Calculated properties

With r²SCAN, we obtain for intermetallic Sc₄FePt₃ (P4/mmm) a Fe magnetic moment of 2.37 μ_B.